Calculated properties

Compound	System	Theory	Remark	Bader charge on the attacked Se atom [e]	q_Bader(leaving Se) [e]	net atomic charge of the molecule's F from Bader analysis [e]	Partial charge (Bader) on the transferred H [e]
GeSe2 (amorphous)	reaction Se-Se + HF → Se-F + H-Se of one molecule with one Se-Se bond, at one 2.41 Å bond picked for a low transition state and for a low product, with the attacked Se bonded to 1 Ge and 1 Se, and the leaving Se to 1 Ge and 1 Se at an angle of 86° to the bond, in the product	r2SCAN+rVV10	a learned potential made the glass	0.19	-0.16	-0.67	-0.06